DFT results

* pristine (110) surface of NiAl, reaction Ru(EtCp)2 → C14H17Ru* + H* (by C-H scission; Ru(EtCp)2 = bis(ethylcyclopentadienyl)ruthenium) at a full inhibitor layer of butanethiol (bound by BuSH → C4H9S* + ½ H2; 6.5 per nm²), less one molecule per cell,, 0.92 nm² cell: r2SCAN+rVV10 (remark: not checked against measurements; the reference layer relaxed to a lower form) ΔE_rxn (separated reactants → adsorbed products) 2.11 eV
* 4H-SiC(0001) with each outermost Si atom capped by a single OH, reaction O-H* + Ru(PhEt)(Et-chd) → O-Ru(Et-chd)(PhEt·H)* (Ru(PhEt)(Et-chd) = (1-ethyl-1,4-cyclohexadiene)(ethylbenzene)ruthenium), 0.98 nm² cell: optB88-vdW//r2SCAN+rVV10 (remark: not checked against measurements; on the hexagonally stacked one of this polytype's two terraces) ΔE_rxn (separated reactants → adsorbed products) 0.41 eV
* amorphous MoO3 with 4.1 OH per nm² (a model of molybdenum's native oxide), carrying the product of O-H* + Ru(EtCp)(NC4H4) → O-Ru(EtCp)* + pyrrole, reaction Ru(EtCp)* + H2 → RuH(EtCp)* + H* (with that H on an atom that held the fragment), 1.46 nm² cell: r2SCAN+rVV10 (remark: not checked against measurements; one patch of a glass that a learned potential made; the precursor's own reaction is doubtful) ΔE_rxn (separated reactants → adsorbed products) -0.39 eV
* pristine (100) surface of TiN, reaction Ru(tmm)(CO)3 → Ru(tmm)(CO)2* + CO* (Ru(tmm)(CO)3 = tricarbonyl(trimethylenemethane)ruthenium) at a full inhibitor layer of isopropanol (bound by iPrOH → C3H7O* + ½ H2; 5.0 per nm²), less one molecule per cell,, 1.78 nm² cell: optB88-vdW//r2SCAN+rVV10 (remark: not checked against measurements) ΔE_rxn (separated reactants → adsorbed products) 0.29 eV
* amorphous HfO2 with 6.7 OH/nm² after O-H* + Ru(dmpd)2 → O-Ru(dmpd)* + Hdmpd, reaction Ru(dmpd)* + H2 → RuH* + Hdmpd, 1.19 nm² cell: ωB97M-V//r2SCAN+rVV10 (remark: not checked against measurements; a structure isn't fully relaxed; one patch of a glass that a learned potential made; the precursor's own reaction is doubtful; the reference surface relaxed to a lower form) ΔE, separated reactants → separated products 3.04 eV, gaseous product desorption energy 3.22 eV
* chlorine-functionalized SiO2(101) in the α-cristobalite phase with 4.9 Cl per nm², reaction Cl* + MoOCl4 → MoOCl5* (bound by one of its O in the place of that Cl), 1.63 nm² cell: r2SCAN+rVV10 (remark: not checked against measurements) ΔE_rxn (separated reactants → adsorbed products) -0.19 eV
* 0.25 ML O(hcp)/Ru(0001) in the (2×2) phase, reaction O-[C3H9Si]* + Hf(NMe2)4 → O-Hf(NMe2)3* + [C3H9Si]NMe2 (Hf(NMe2)4 = tetrakis(dimethylamido)hafnium) at a full inhibitor layer of (dimethylamino)trimethylsilane (bound by SiMe3(NMe2) → SiC3H9* + C2H6N*; 1.1 per nm²), 1.76 nm² cell: r2SCAN+rVV10 (remark: not checked against measurements) ΔE_rxn (separated reactants → adsorbed products) -2.17 eV
* OH/H-terminated Si(100)-(2×1) (one of each per dimer, all OH on the same side of the dimer row), reaction Si-H* + Ru(tmm)(CO)3 → Si-Ru(CO)3(tmm·H)* (Ru(tmm)(CO)3 = tricarbonyl(trimethylenemethane)ruthenium) at a full inhibitor layer of (dimethylamino)trimethylsilane (bound by SiMe3(NMe2) + H* → SiC3H9* + C2H7N; 3.4 per nm²), less one molecule per cell,, 1.18 nm² cell: rev-vdW-DF2//r2SCAN+rVV10 (remark: not checked against measurements) ΔE_rxn (separated reactants → adsorbed products) 1.03 eV
* disordered RuO2/Ru(0001) with 3.8 OH nm⁻², a stand-in for ruthenium's native oxide, reaction O-H* + hexyne → O-(hexyne·H)* (hexyne = 3-hexyne), 1.57 nm² cell: rev-vdW-DF2//r2SCAN+rVV10 (remark: not checked against measurements; a structure isn't fully relaxed; its electronic state is in doubt; one patch of a glass that a learned potential made; other bonds change too) ΔE_rxn (separated reactants → adsorbed products) -1.51 eV
* bare Mo(110), reaction C4H9S* → C4H9* + S* at a full inhibitor layer of butanethiol (bound by BuSH → C4H9S* + ½ H2; 5.9 per nm²), 1.54 nm² cell: RPBE//r2SCAN+rVV10 (remark: r2SCAN+rVV10 missed its lab check on layers' densities and losses; the products may lie far above their lowest places) ΔE_rxn (adsorbed products) 0.16 eV
* clean Cu(111), reaction Ru(tmm)(CO)3 → C7H5O3Ru* + H* (by C-H scission; Ru(tmm)(CO)3 = tricarbonyl(trimethylenemethane)ruthenium), 0.88 nm² cell: rev-vdW-DF2//r2SCAN+rVV10 (remark: not checked against measurements) ΔE_rxn (separated reactants → adsorbed products) 0.15 eV
* amorphous Si3N4 with 4.3 NH2 and 4.3 NH per nm², carrying the product of Ru(PhEt)(Et-chd) → Ru(PhEt)* + Et-chd, reaction Ru(PhEt)* + H2 → Ru(PhEt)(H2) (which leaves the surface, with the co-reactant's H-H bond parted), 1.16 nm² cell: rev-vdW-DF2//r2SCAN+rVV10 (remark: not checked against measurements; its edge-sharing tetrahedra may be unusually reactive; one patch of a glass that a learned potential made; the precursor's own reaction is doubtful; the reference surface relaxed to a lower form; the slab has a lower form; the surface rearranged as it relaxed) ΔE_rxn (separated reactants → adsorbed products) -0.31 eV
* bare W-terminated (0001) WC, reaction Ru(EtCp)2 → C14H17Ru* + H* (by C-H scission; Ru(EtCp)2 = bis(ethylcyclopentadienyl)ruthenium) at a full inhibitor layer of (dimethylamino)trimethylsilane (bound by SiMe3(NMe2) → SiC4H12N* + CH3*; 1.1 per nm²), 0.88 nm² cell: r2SCAN+rVV10 (remark: not checked against measurements) ΔE_rxn (separated reactants → adsorbed products) -1.22 eV
* bare Co(0001), reaction [C3H9O3Si]* + MoCl5 → Cl* + [C3H9O3Si]MoCl4* at a full inhibitor layer of trimethoxy(propyl)silane (bound by Si(nPr)(OMe)3 → SiC6H15O3* + ½ H2; 1.4 per nm²), less one molecule per cell,, 1.47 nm² cell: r2SCAN+rVV10 (remark: not checked against measurements; its electronic state is in doubt; other bonds change too) ΔE_rxn (separated reactants → adsorbed products) -5.75 eV
* clean W(110), reaction Zr(NMe2)4 → C8H23N4Zr* + H* (by C-H scission; Zr(NMe2)4 = tetrakis(dimethylamido)zirconium) at a full inhibitor layer of aniline (bound by aniline → C6H6N* + ½ H2; 2.7 per nm²), 1.48 nm² cell: rev-vdW-DF2//r2SCAN+rVV10 (remark: not checked against measurements; a product has no bond to the surface, and might desorb) ΔE_rxn (separated reactants → adsorbed products) -0.16 eV
* hydroxylated hexagonal La2O3(0001) (10.0 OH/nm²), reaction O-H* + Ru(EtCp)2 → O-Ru(EtCp)* + EtCpH (Ru(EtCp)2 = bis(ethylcyclopentadienyl)ruthenium) at a full inhibitor layer of aniline (bound by aniline + OH* → C6H6N* + H2O; 3.3 per nm²), less one molecule per cell,, 1.20 nm² cell: HSE06-D3(BJ)//r2SCAN+rVV10 (remark: not checked against measurements; other bonds change too; the slab has a lower form; the surface has many forms, and lower ones may exist) ΔE_rxn (separated reactants → adsorbed products) 1.66 eV, ΔE, separated reactants → separated products 1.97 eV
* clean distorted cubic-phase TaN(100), reaction MoOCl4 → MoOCl3* + Cl*, 1.54 nm² cell: rev-vdW-DF2//r2SCAN+rVV10 (remark: not checked against measurements; a structure isn't fully relaxed; its electronic state is in doubt; other bonds change too; the ideal slab's distortion is peculiar to this cell) annealed-surface reaction energy, separated reactants to adsorbed products -7.23 eV
* amorphous WO3 with 4.1 OH per nm² (a model of tungsten's native oxide), carrying the product of O-H* + RuCpEt(CO)2 → O-Ru(C5H5)(CO)2* + C2H6, reaction Ru(C5H5)(CO)2* + H2 → RuH(CO)2* + CpH, 1.46 nm² cell: r2SCAN+rVV10 (remark: not checked against measurements; one patch of a glass that a learned potential made; the precursor's own reaction is doubtful) ΔE, separated reactants → separated products 1.12 eV
* Si0.5Ge0.5(100) whose mixed Si-Ge dimers bear OH on Si and H on Ge, on alternating sides of the row, reaction Ge-H* + RuO4 → Ge-(RuO4·H)*, 1.22 nm² cell: optB88-vdW//r2SCAN+rVV10 (remark: not checked against measurements; one random arrangement of the alloy) annealed-surface reaction energy, separated reactants to adsorbed products -3.04 eV
* rutile SnO2(110) with 4.7 nm⁻² terminal OH and 4.7 nm⁻² bridging OH, reaction O-H* + MoF6 → O-MoF5* + HF, 1.29 nm² cell: optB88-vdW//r2SCAN+rVV10 (remark: not checked against measurements; other bonds change too; sensitive to the slab's thickness) ΔE_rxn (separated reactants → adsorbed products) -0.96 eV, ΔE, separated reactants → separated products -0.31 eV, gaseous product desorption energy 0.64 eV
* non-crystalline Al2O3 with 7.2 surface OH groups per square nanometer, reaction [C2H3O2]* + MoO2(acac)2 → acac* + [C2H3O2]MoO2(acac)* (MoO2(acac)2 = bis(acetylacetonato)dioxomolybdenum) at a full inhibitor layer of acetic acid (bound by AcOH + OH* → C2H3O2* + H2O; 5.4 per nm²), less one molecule per cell,, 1.11 nm² cell: rev-vdW-DF2//r2SCAN+rVV10 (remark: not checked against measurements; one patch of a glass that a learned potential made; the reference layer relaxed to a lower form; the slab has a lower form) ΔE_rxn (separated reactants → adsorbed products) 0.82 eV
* Cu2O(100) with 5.6 bridging OH per nm² (a model of copper's native oxide), carrying the product of Ru(C6H6)(chd) → C12H13Ru* + H* (by C-H scission, and then H2O leaves to the gas, taking the surface's OH with it), reaction Ru(chd)(C6H5)* + H2 → RuH(C6H5)(chd·H)*, 1.43 nm² cell: rev-vdW-DF2//r2SCAN+rVV10 (remark: not checked against measurements; the precursor's own reaction is doubtful) annealed-surface reaction energy, separated reactants to adsorbed products -0.28 eV